DFT results

GFN1-xTB (tight binding) run on MoSeS (space group P-6m2), +1.5% (0001) biaxial strain (remark: doubtful: it relaxed to a cell whose proportions differ from the given one's by over 8%) finished: effective mass of electrons = 1.08 m_0
GGA-PBE run on SnCSi₆ (space group P-42m), uniaxially strained by +2.25% along [001] finished: cell length a = 5.347 angstrom, unit cell dimension c = 5.374 angstrom, density = 3.234 g cm⁻³, mean NN distance = 2.184 angstrom, distance from carbon to the closest atom in its first coordination shell = 2.037 angstrom, first-shell C bond distance (max.) = 2.037 angstrom
GGA-PBEsol run on CoCu (space group Pmmn) finished: density = 9.373 g cm⁻³, mean NN distance = 2.423 angstrom, cell length a = 2.486 angstrom, lattice parameter b = 3.477 angstrom, unit cell dimension c = 5.021 angstrom, average nearest-neighbor distance at the 8-coordinate Cu site = 2.476 angstrom
PBE+D3(BJ) run on Mo₄SSe₇ (space group P3m1), +1.6% (0001) biaxial strain finished: strain component in the direction normal to (0001) = -0.632 %
CHGNet 0.3.0 (machine-learned potential) run on Ta₄NbN₅ (space group Amm2), -1% (001) biaxial strain finished: average volume per atom = 10.9 Å³/atom
r2SCAN meta-GGA run on K₂CoZn₂O₄ (space group C2/c) finished: magnetic moment per atom = 0.00 μB per atom
PET-MAD-S 1.6 (machine-learned potential) run on Hf3TiVN5 (space group Imm2) finished: formation energy from the elements = -1.77 eV/atom
GGA-PBE run on YPb₂TaO₆ (space group Pmm2) finished: effective mass of electrons = 0.41 m_0
GGA-PBEsol run on Ga3AlAs4 (space group Pm), +1% biaxial strain in the (001) plane finished: harmonic mean of the directional hole effective masses = 0.116 m_0, energy relative to the unstrained structure = 2.234 meV per atom, direction-averaged in-plane stress σ_ip (positive for tension) = 1.573 GPa
GGA-PBEsol run on Co₃PdNi₂ (space group P3m1) finished: cell length a = 2.529 angstrom, unit cell dimension c = 12.20 angstrom, density = 9.850 g cm⁻³, mean NN distance = 2.440 angstrom
mBJ run on ScAgSe₂ (space group R3m), lattice fixed to that of ScAgS₂ finished: harmonic mean of the directional hole effective masses = 0.367 m_0
DFT-LDA run on AuCu3-type ScPd₃ finished: single-crystal elastic constant C44 = 105.1 GPa, isotropic Poisson ratio (VRH) = 0.319, polycrystalline longitudinal sound velocity = 5.365 km s⁻¹, transverse sound velocity v_t of the polycrystalline aggregate = 2.764 km s⁻¹, elastic-constant Debye temperature T_D = 374.7 K
BLYP run on ScGaAlN₃ (space group Imm2) (remark: doubtful: it includes the strain energy of another functional's geometry) finished: formation energy from the elements = -0.95 eV/atom
GGA-PBE run on Co₂AlSi₂ (space group P-3m1) finished: cell length a = 3.930 angstrom, unit cell dimension c = 4.626 angstrom, density = 5.396 g cm⁻³, mean NN distance = 2.290 angstrom, distance from aluminum to the closest atom in its first coordination shell = 2.390 angstrom, first-shell Al bond distance (max.) = 2.390 angstrom
GGA-PBEsol run on InAlO₃ (space group P6₃/mmc), -1.5% (0001) biaxial strain finished: effective mass of electrons = 0.27 m_0
r2SCAN meta-GGA run on YScTaNbO₈ (space group P2), uniaxially strained by -2.4% along [001] finished: first-shell O bond distance (max.) = 2.483 angstrom, mean strain normal to the load axis = 0.764 %